Computed values

Formula & Symmetry & Case & Functional & Quadrupole coupling eQVzz/h of ⁶⁹Ga [MHz] & Net spin on the atom (in its Voronoi cell) [electrons] \\
\hline
GaN (gallium(III) nitride) & - & vacancy–vacancy complex (Va_Ga–Va_N), charge -1, spin 1/2, about C1 symmetry, nucleus: Ga with 4 N at 1.95 Å, 3.49 Å from the atom with the most spin & PBEsol on HSE06 geometries & 1.74 & -0.001 \\
β-Ga2O3 & C2/m & Ti on Ga's site next to a vacancy of Ga, charge 0, spin 1, on the Ga site with 4 O at a mean 1.84 Å and the Ga site with 4 O at a mean 1.84 Å, about C2h symmetry, nucleus: Ga with 6 O at 1.92 to 2.08 Å, 1.98 Å from the atom with the most spin, mean of 4 alike & PBEsol on HSE06 geometries & 10.9 & -0.006 \\